Within r²SCAN on HSE06 geometries, F in an interstitial position paired with an Al-on-Ga substitution in InGaZnO4 in #10 (row-wise ordering of Ga and Zn, pseudo-C1 defect with charge q = 0 and electron spin S = 1/2) is found to have a total spin-up minus spin-down population of the Al atoms of 0.00 electrons, a total spin-up minus spin-down population of the F atoms of 0.05 electrons, a total spin-up minus spin-down population of the Ga atoms of -0.01 electrons, a total spin-up minus spin-down population of the In atoms of 0.00 electrons, a total spin-up minus spin-down population of the O atoms of 0.94 electrons and a total spin-up minus spin-down population of the Zn atoms of 0.02 electrons.
Within r²SCAN with HSE06 band edges, Cu in an interstitial position in monoclinic ZrO2 (remark: a lower state may be missing; such peaks were too low in GaN) is found to have an emission peak energy for radiative electron capture in charge state +2 of 1.60 eV.
The reaction Ru(EtCp)(dmpd) → Ru(dmpd)* + EtCp* (Ru(EtCp)(dmpd) = (2,4-dimethylpentadienyl)(ethylcyclopentadienyl)ruthenium) on clean Mo(110) (surface cell area 1.12 nm²) was studied in r²SCAN+rVV10 (remark: this method missed its lab check on barriers; a higher saddle may lie on the way; crowded by its periodic images; the adsorbed molecule has a nearly broken bond), where its transition-state energy relative to the adsorbed state equals 2.02 eV.
Within PBE0-D3(BJ)//ωB97X-D3(BJ), the gas-phase ion-pair formation e⁻ + HNEtMe → C2H5⁻ + NHMe⁺ (rearranged) + e⁻ (parent molecule: ethylmethylamine) (remark: not checked against measurements) is found to have a minimum energy thermochemically required for the reaction at 0 K of 9.79 eV.
Within transition-state theory on rev-vdW-DF2//r²SCAN+rVV10, (cyclopentadienyl)tris(dimethylamido)hafnium adsorbed on a full inhibitor layer of methanethiol (bound by MeSH → CH3S* + ½ H2; 6.3 per nm²), less one molecule per cell, on clean Ru(0001) (1.57 nm² supercell, gas pressure 10 Pa) (remark: not checked against measurements; with estimated vibrations) is found to have a log10(θ) at adsorption-desorption equilibrium for the intact molecule, 250 °C, reactions ignored of -10.3.
the polar Pca2₁ phase of Hf0.5Zr0.5O2 with 6.25 cat.% Lu and 6.25 cat.% Ta (zero pressure, one Hf14Zr14Lu2Ta2O64 SQS) was studied in HSE06 on r²SCAN+rVV10 geometries (remark: not checked against measurements), where its calculated energy band gap (counting any defect levels) equals 5.33 eV.
Within r2SCAN, extra H atom at an interstitial site near the amorphous Al2O3/amorphous InGaZn4O7 interface (within amorphous Al2O3, 4.5 Å off interface 1, attached to 1 O in charge state q = +1, to 2 Al in charge state q = -1) (remark: one site in one model; one charge is only metastable; the same calculation in HSE06 missed its lab check) is found to have an E(+1/0) − EV, with EV of amorphous InGaZn4O7 of 4.51 eV and an E(+1/-1) − EV, with EV of amorphous InGaZn4O7 of 2.77 eV.
a free-standing (100) film of 6 cation layers cut from rutile (P42/mnm) TiO2 (2×2 cell, with 3 × (O replaced by NH) on each face per 54 Å² cell) was studied in r²SCAN+rVV10 (remark: the same calculation in HSE06 missed its lab check; sensitive to the arrangement of H; the k-mesh can miss a band edge), where its IP (bulk VBM, higher-vacuum-level side) equals 6.24 eV and its E_vac − E_VBM(bulk) on the side with the lower vacuum level equals 6.21 eV.
Within ωB97X-D3(BJ), gaseous TiMe4 (name: tetramethyltitanium) is found to have a titanium–carbon distance (centre to ligand) of 2.060 angstrom, a smallest ∠(C–Ti–C) of 109 degrees and a widest C–Ti–C angle of 110 degrees.
Within ωB97M-V//ωB97X-D3(BJ), the gas-phase dissociation Ti(NHMe)(OMe)3 → Ti(OMe)3 + NHMe (remark: not checked against measurements) is found to have a BDE at 0 K of 3.03 eV.
di-sec-butylamine adsorbed on hydroxylated α-Al2O3(0001), with 15.3 bridging OH per nm² (coverage 0.73 per nm², intact) was studied in r²SCAN+rVV10, where its sum of the net atomic Bader charges over the adsorbate equals 0.02 e and its adsorption-induced vacuum level shift equals -0.12 eV.
the gas-phase protolysis Rh(cod)Cp + HCOOH → Rh(HCOO)(cod) + CpH (cod: 1,5-cyclooctadiene) was studied in ωB97M-V//ωB97X-D3(BJ) (remark: this method missed its lab check on transition metals' reaction enthalpies), where its ΔrH(298 K) equals 67.7 kJ mol⁻¹, its Gibbs free energy of reaction at 100 °C and 1 bar equals 66.2 kJ mol⁻¹, its Gibbs free energy of reaction at 200 °C and 1 bar equals 65.7 kJ mol⁻¹, its Gibbs free energy of reaction at 300 °C and 1 bar equals 65.3 kJ mol⁻¹ and its Gibbs free energy of reaction at 400 °C and 1 bar equals 64.8 kJ mol⁻¹.
gaseous RuHCl3 (name: trichlorohydridoruthenium) was studied in binary-encounter-Bethe (BEB) theory on Hartree-Fock orbitals with an ωB97M-V threshold (remark: not checked against measurements; Hartree-Fock's electronic state may differ from DFT's; a ground state's spin is unsure), where its electron-impact total ionization cross section (TICS) at 10 eV equals 0.0658 Å², its electron-impact total ionization cross section (TICS) at 12 eV equals 0.549 Å², its electron-impact total ionization cross section (TICS) at 15 eV equals 1.74 Å², its electron-impact total ionization cross section (TICS) at 20 eV equals 5.06 Å², its electron-impact total ionization cross section (TICS) at 30 eV equals 9.56 Å² and its electron-impact total ionization cross section (TICS) at 50 eV equals 13.3 Å².
An In-on-Si substitution in zinc-blende GeSi (ordered model, q = -1, n_def = 1×10²⁰ cm⁻³, without phonon-carrier scattering) was studied in HSE06 (partly with r²SCAN force constants) + T-matrix and Boltzmann transport (remark: the same calculation in r2SCAN missed its lab check on dopants that give free carriers; the real, disordered material conducts heat much less well), where its avg. phonon-defect relaxation rate 1/τ_def (f = 0.5 THz) equals 0.020 ns⁻¹, its avg. phonon-defect relaxation rate 1/τ_def (f = 1 THz) equals 0.45 ns⁻¹, its avg. phonon-defect relaxation rate 1/τ_def (f = 1.5 THz) equals 5.8 ns⁻¹, its avg. phonon-defect relaxation rate 1/τ_def (f = 2 THz) equals 200 ns⁻¹, its avg. phonon-defect relaxation rate 1/τ_def (f = 3 THz) equals 75 ns⁻¹ and its avg. phonon-defect relaxation rate 1/τ_def (f = 4 THz) equals 56 ns⁻¹.
Within ωB97M-V//ωB97X-D3(BJ), gaseous Bi(NMe2)2 (name: bis(dimethylamido)bismuth) is found to have a Bi(6p) character of the attached electron's orbital at the anion's equilibrium geometry of 96 % and a root-mean-square radius of the excess electron's orbital at the optimized anion geometry of 2.0 angstrom.
gaseous Ta(NH2)2⁺ (cation of: diamidotantalum) was studied in ωB97M-V//ωB97X-D3(BJ) (remark: a ground state's spin is unsure), where its multiplicity of the most stable spin state equals 3.